Simulation summary

orthorhombic YV2Fe5Co5 in Imm2
functional: r2SCAN+SOC
magnetocrystalline anisotropy K: 0.088 MJ/m³
E_MCA: 0.0077 meV per magnetic atom

Ag2FeSbO6 in P21/c
functional: r2SCAN+U
absolute value of the nuclear quadrupole coupling constant of antimony: 86.7 MHz
highest Sb NQR frequency: 23.5 MHz

MnPtZn4 in Cmmm
functional: DFT (r2SCAN)
main component Vzz of the EFG tensor at Pt: 10.1 ×10²¹ V/m²
Pt quadrupolar asymmetry parameter ηQ: 0.74

orthorhombic Na5MoO4N in Cmcm, p-type transport
functional: HSE06+SOC
remark: The holes are so heavy that they may hop rather than move in bands, which the calculation assumes
maximum power factor divided by relaxation time at 300 K: 10 ×10¹⁰ W/(m K² s)
maximum power factor divided by relaxation time at 600 K: 14 ×10¹⁰ W/(m K² s)
maximum power factor divided by relaxation time at 900 K: 14 ×10¹⁰ W/(m K² s)

PrTeCl in P4/nmm, holes
functional: r2SCAN+SOC
remark: The undoped crystal's own electrons and holes change the coefficient by 10 μV/K or more up to 10¹⁸ per cm³ at 600 K and up to 10¹⁹ at 900 K, and the second set's often at heavier doping and lower temperature too. Those values hang on the gap, and on giving electrons and holes the same relaxation time. r2SCAN usually makes a gap too narrow. In the DFT code and without spin-orbit coupling, HSE06 gives these bands a gap of 1.01 eV
thermopower at 900 K for a doping level of 1e+18 cm⁻³: 13 μV/K

BiSb3O9 in P21/m, W on Sb's site, site 2a at 0 0 0, in equilibrium with the phases into which the crystal would decompose
functional: r2SCAN with HSE06 band edges
remark: further charges may be stable
ΔEf(q = +1) with the Fermi energy at the VBM: -2.04 eV
ΔEf(q = 0) with the Fermi energy at the VBM: 1.08 eV
ΔEf(q = -1) with the Fermi energy at the VBM: 4.81 eV

Mg6Rh5Ir in Immm
functional: DFT (r2SCAN)
main component Vzz of the EFG tensor at Ir: -0.88 ×10²¹ V/m²
Ir quadrupolar asymmetry parameter ηQ: 0.38
absolute value of the nuclear quadrupole coupling constant of iridium: 17.4 MHz
highest Ir NQR frequency: 8.91 MHz

tetragonal Sr4Ti3IrO12 in P4/m
functional: DFT (r2SCAN)
absolute value of the nuclear quadrupole coupling constant of iridium: 599 MHz
highest Ir NQR frequency: 300 MHz

monoclinic KOsOF4 in C2/m
functional: DFT (r2SCAN)
absolute value of the nuclear quadrupole coupling constant of osmium: 722 MHz
highest Os NQR frequency: 366 MHz

monoclinic Na2Ge3P3 in C2/m, hydrogen interstitial
functional: hybrid DFT (HSE06)
(1+/1-) thermodynamic transition level above the valence band edge: 1.40 eV
(1+/1-) thermodynamic transition level below the conduction band edge: 0.33 eV

tetragonal CsAuC2 in P4/mmm, 197Au Mössbauer spectrum
functional: DFT (r2SCAN)
nuclear quadrupole splitting of Au: -10.86 mm/s
main component Vzz of the EFG tensor at Au: -102 ×10²¹ V/m²
Au quadrupolar asymmetry parameter ηQ: 0.00

orthorhombic LaRhO3 in Pnma, hafnium dopant on a lanthanum site, at the allowed chemical potentials that minimize its formation energy
functional: r2SCAN with HSE06 band edges
remark: further charges may be stable
ΔEf(q = +1) with the Fermi energy at the VBM: 0.06 eV

CsBrF in I4/mmm
functional: r2SCAN+rVV10 shifted to the HSE06 gap
calculated optical absorption onset relative to Eg: 0.47 eV

orthorhombic ScCoZn2 in Cmcm
functional: r2SCAN+SOC
Sc orbital magnetic moment (spin quantization axis along b): -0.002 Bohr magnetons
Co orbital magnetic moment (spin quantization axis along b): 0.064 Bohr magnetons

C4H2KN3O in P21/c, holes
functional: HSE06+SOC
remark: The holes are so heavy that they may hop rather than move in bands, which the calculation assumes
thermopower at 900 K for a doping level of 1e+18 cm⁻³: 820 μV/K
thermopower at 900 K for a doping level of 1e+19 cm⁻³: 622 μV/K
thermopower at 900 K for a doping level of 1e+20 cm⁻³: 423 μV/K
thermopower at 900 K for a doping level of 1e+21 cm⁻³: 219 μV/K

monoclinic FeRhAs in P2_1/m
functional: r2SCAN+SOC
Fe orbital moment for magnetization along [−0.23 0 1]: 0.041 Bohr magnetons
Rh orbital moment for magnetization along [−0.23 0 1]: 0.010 Bohr magnetons
Fe orbital magnetic moment (spin quantization axis along b): 0.039 Bohr magnetons